Formula; Space group; Case; Functional; Remark; Result; experimental value
Ba₂Ti₆O₁₁N₂; Cm; gap: own, wavelength: 589, thickness: 500; r2SCAN with independent particles and r2SCANh's gap, at 589 nm; -; "real part of the refractive index at 589 nm (provided the direct gap exceeds the photon energy) 2.497; birefringence at 589 nm (if below the direct band gap) 0.298"; -
NaPdF₃; P1̄; -; r2SCAN; -; volume 14.0 Å³/atom; -
Mg₃ZnTe₄; I4̄2m; -; r2SCAN+rVV10 with independent particles and G0W0's gap; -; "Abbe no. 15.7; difference in optical absorption threshold between polarizations 0.00 eV; IPA optical dielectric constant 5.17; photovoltaic efficiency limit for an absorber thickness of 30 nm 0.1 %; absorption coefficient at 589 nm 0.00 per μm"; -
RbSO₂F; P2₁/m; -; HSE06; -; calculated band gap 5.72 eV; -
AgCd₂GaTe₄; Cm; -; HSE06; -; minimum vertical separation between the two lowest conduction bands near the CBM (HSE06, up to 5 eV) 1.28 eV; -
orthorhombic perovskite NdRhO₃; -; -; r2SCAN; 4f moments left out; magnetic moment 0.00 μB/atom; -
Sr₅W₃O₁₄; Aea2; -; HSE06, on the structure from r2SCAN, of the electrons alone, at long wavelengths; -; "HSE06 birefringence 0.015; refractive index n (HSE06) 1.971"; -
YNiGa₄; Cmcm; spin-orbit: if heavy; r2SCAN; -; "r2SCAN electron-phonon resistivity at 300 K in the lowest-resistivity direction, including any SOC correction 16.05 μΩ·cm; ratio of worst-direction to best-direction resistivity in r2SCAN, after any SOC correction 2.24; phonon-limited resistivity at 77 K from the Ziman formula (r2SCAN, including any spin-orbit correction) 3.91 μΩ·cm; phonon-limited TCR at 300 K 0.354 % per K; r2SCAN Drude scattering time τ of electrons at 300 K, including any SOC correction 9.7 fs; plasma frequency ωp (r²SCAN, with any spin-orbit correction) 4.81 eV"; -
Mg₂Pd₂Ga; C2/c; (110) surface; r2SCAN; -; surface energy σ 1.16 J/m^2; -
Al4SiC4; Pnma; temperature: 300; r2SCAN; -; "κph ∥ c (300 K, BTE, r2SCAN) 16.55 W/(m·K); r2SCAN gain in phonon thermal conductivity at 300 K with all elements monoisotopic 0.64 %"; -
HgBe₃Te₄; P4̄3m; -; r2SCAN; -; magnetic moment 0.00 μB/atom; -
KCo₂N₂; I4/mcm; -; r2SCAN+rVV10; -; magnetic moment 0.00 μB/atom; -
SrCa₂Ga₂Si₂; Immm; -; phonons alone in r2SCAN, at 300 K; -; "electron mean free path λ at 300 K (r2SCAN, with any SOC correction) 8.6 nm; phonon-limited electrical resistivity at 300 K (r2SCAN, including any spin-orbit correction) 45.59 μΩ·cm"; -
Fe5Co2; R-3m; (21-37) surface; r2SCAN+rVV10; -; surface energy σ 3.19 J/m^2; -
Ti2Ni; Fd-3m; -; r2SCAN; the magnetic order is undecided; magnetic moment 0.09 μB/atom; -
Cu2ZnSnS4; I-42m; (001) surface; r2SCAN; -; IP 4.99 eV; Cu2ZnSnS4 (I-4): ionisation energy 5.28 eV (single crystal, XPS)